Crystal	Symmetry	Case	Functional	Remark	Result	experiment
simple cubic Bi	-	-	DFT-PBE	-	N(E) within ~0.2 eV of E$_{F}$ 0.592 states/eV per atom; average v$_{F}$ 15.88 10⁵ m/s	-
ThBi$_{2}$	P4/nmm	pressure: 1 GPa	DFT-PBEsol	doubtful	N(E) within ~0.2 eV of E$_{F}$ 0.407 states/eV per atom	-
brookite TiO$_{2}$	Pbca	-	PBEsol0	-	calculated E$_{gap}$ 4.5 eV	band gap = 3.2 eV (brookite, approximate)
ordered Ge$_{0.7}$Si$_{0.3}$	R3m	+4.5% [0001] uniaxial strain	Tersoff (force field)	-	atomic volume 22 Å3/atom	-
MnAu	Pm-3m	-	DFT-PBE	-	N(E) within ~0.4 eV of E$_{F}$ 0.586 states/eV per atom; highest spin moment of any atom 3.582 μB	MnAu (body-centred tetragonal, c/a < 1, P4/mmm): ordered moment = 4.2 μB (for Mn)
AlNbO$_{4}$	P2/c	-	DFT-PBEsol	without LO-TO splitting	ω$_{max}$(Γ) 831 cm^-1	-
PtIr$_{2}$Al$_{6}$	Pmmm	-1% (001) biaxial strain	DFT-PBEsol	-	a-axis lattice constant 2.777 angstrom; lattice parameter b 4.223 angstrom; unit cell dimension c 12.88 angstrom; theoretical density 8.148 g/cm3; average nearest-neighbor distance ⟨d$_{NN}$⟩ 2.532 angstrom; shortest Pt–X distance (X in the first shell) 2.527 angstrom	-
RuCoNi$_{3}$Al$_{5}$	Amm2	-	DFT-PBE	-	calculated E$_{gap}$ 0.0 eV	-
CSiO$_{4}$	F-43m	-	SevenNet-0+D3(BJ) (machine-learned potential)	-	longitudinal sound velocity v$_{l}$ (polycrystalline) 11.62 km s⁻¹; transverse wave speed c$_{T}$ in a polycrystalline solid 5.595 km s⁻¹; Debye temperature from elastic constants 784.3 K	-
CeFeCoP$_{2}$	I-4m2	-	DFT (LDA)	-	E$_{f}$ -1.1 eV atom⁻¹	-
ordered Ge$_{1.5}$Si$_{1.5}$N$_{4}$	P-6	-	DFT-PBEsol	-	atomic volume 12 Å3/atom	-
ordered Ta$_{0.5}$Nb$_{0.5}$MoAl$_{6}$	Pmmm	-	LAK	doubtful: it includes the strain energy of another functional's geometry	E$_{f}$ -0.4 eV atom⁻¹	-
ordered Ba$_{0.5}$Sr$_{0.5}$VO$_{3}$	P-6m2	-	DFT-PBE	-	highest spin moment of any atom 0.219 μB	-
K$_{2}$BaSi$_{4}$	Ima2	+2.4% [010] uniaxial strain	CHGNet 0.3.0 (machine-learned potential)	-	E$_{strain}$ 0.479 meV/atom; tension-positive uniaxial stress 0.200 GPa	-
K$_{6}$NiBi$_{5}$	Pmmn	-	DFT-PBE	-	atomic volume 41 Å3/atom	-
zinc-blende SiGe	F-43m	-2.25% biaxial strain in the (001) plane, other dimensions held	DFT-PBE	-	calculated E$_{gap}$ 0.4 eV	Si0.5Ge0.5 (alloy, amorphous): optical gap = 1.45 eV (film, hydrogenated a-Si,Ge:H, about 50 at.% Ge, glow discharge, Tauc plot)